MS0 gives Ga2ZnCu (Cmcm, orthorhombic) (-3% equibiaxial strain in (010)) an average DOS within approximately ±0.2 eV of the Fermi level of 0.249 states/eV per atom.
DFT-HSE06 predicts that delafossite PdCoO2 (R-3m) (+2% uniaxial strain along [0001]) has an average DOS within approximately ±0.2 eV of the Fermi level of 0.081 states/eV per atom, an E_strain of 7.102 meV/atom and a σ (uniaxial, tension positive) of 11.13 GPa.
DFT-r2SCAN gives PdAg (P21/m) an average DOS within approximately ±0.2 eV of the Fermi level of 0.414 states/eV per atom, a mean carrier speed at the Fermi energy of 6.014 10⁵ m/s, an arithmetic mean of the Voigt and Reuss shear moduli of 40.81 GPa, a Young's modulus (Voigt–Reuss–Hill average) of 111.5 GPa, a Poisson's ratio (Voigt–Reuss–Hill average) of 0.366 and a polycrystalline longitudinal sound velocity of 4.168 km/s.
N12 predicts that InSc2S (R3m, rhombohedral) (applied [0001]–[1-100] shear of +1.12%) has an average DOS within approximately ±0.2 eV of the Fermi level of 0.557 states/eV per atom, a mean carrier speed at the Fermi energy of 3.481 10⁵ m/s, an E_strain of 0.451 meV/atom and a shear stress of 0.652 GPa.
DFT-r2SCAN predicts that cubic GaMn3 (Fm-3m, cubic) (at 3 gigapascals) (remark: doubtful: the cell isn't fully relaxed) has an average DOS within approximately ±0.2 eV of the Fermi level of 0.740 states/eV per atom, a mean carrier speed at the Fermi energy of 2.520 10⁵ m/s, a spin polarization P close to the Fermi level of -14.51 % and a maximum local spin moment of 3.667 Bohr magnetons. Measurements on GaMn3 (D0_22, I4/mmm) at ambient pressure find an ordered moment of 3.29 μB (for Mn, 2b site, total magnitude, tilted 21 deg from c-axis, neutron diffraction).
SG4 gives ZrLaN2 (R-3m, rhombohedral) (+0.75% equibiaxial strain in (0001)) an average DOS within approximately ±0.2 eV of the Fermi level of 0.264 states/eV per atom, a mean carrier speed at the Fermi energy of 7.503 10⁵ m/s, an E_strain of 1.475 meV/atom and an average in-plane stress (tensile positive) of 2.355 GPa.
DFT-HSE06 predicts that CaInSeS (R3m) has an average DOS within approximately ±0.2 eV of the Fermi level of 0.568 states/eV per atom and a mean carrier speed at the Fermi energy of 3.285 10⁵ m/s.
rSCAN gives B2 GaRh an average DOS within approximately ±0.2 eV of the Fermi level of 0.398 states/eV per atom and a mean carrier speed at the Fermi energy of 4.912 10⁵ m/s.
DFT-PBEsol gives Au4In3Sb (I4/mmm) an average DOS within approximately ±0.2 eV of the Fermi level of 0.406 states/eV per atom.
DFT-r2SCAN predicts that L12 Ni3Pt (Pm-3m, cubic) (-1% equibiaxial strain in (111)) has an average DOS within approximately ±0.2 eV of the Fermi level of 1.177 states/eV per atom, a mean carrier speed at the Fermi energy of 3.071 10⁵ m/s, a spin polarization P close to the Fermi level of -74.53 % and a maximum local spin moment of 0.901 Bohr magnetons.
rMS-RPBEl predicts that FeV2 (I4/mmm, tetragonal) (using the V2Ru cell parameters) (remark: doubtful) has an average DOS within approximately ±0.2 eV of the Fermi level of 0.657 states/eV per atom, a mean carrier speed at the Fermi energy of 3.867 10⁵ m/s, a spin polarization P close to the Fermi level of 8.43 % and a maximum local spin moment of 1.774 Bohr magnetons.
DFT-PBEsol predicts that AlZn7Na2 (P-4m2, tetragonal) has an average DOS within approximately ±0.2 eV of the Fermi level of 0.441 states/eV per atom.
DFT-r2SCAN predicts that Sn5Co4Fe (P4/mmm, tetragonal) (using the FeCo4Ga5 cell parameters) has an average DOS within approximately ±0.2 eV of the Fermi level of 0.715 states/eV per atom.
BEEF-vdW predicts that Sn5Ge4Si (Cm) has an average DOS within approximately ±0.2 eV of the Fermi level of 0.028 states/eV per atom.
WC predicts that Na2CuSnCl6 (R3) (at 0.5 GPa) has an average DOS within approximately ±0.2 eV of the Fermi level of 0.213 states/eV per atom.
HISS+SOC predicts that Bi2Hf6As (P-62m, hexagonal) (using the Hf6Sb2As cell parameters) has an average DOS within approximately ±0.2 eV of the Fermi level of 0.482 states/eV per atom.